compound, space group, theory, remark, result
Al₃Fe₄In₃Mn₂, I4/mmm, hybrid DFT (HSE06), doubtful: it relaxed to a cell whose proportions differ from the given one's by over 8%, atomic volume 16.5 Å^3/atom
AuCa₂O₆Y, Fm3̄m, optPBE-vdW, -, atomic volume 14.1 Å^3/atom
AgPd₃Zr₂, P4mm, DFT (r2SCAN), -, ΔHf -0.66 eV/atom
NbCu4, I4/m, TM, -, atomic volume 12.7 Å^3/atom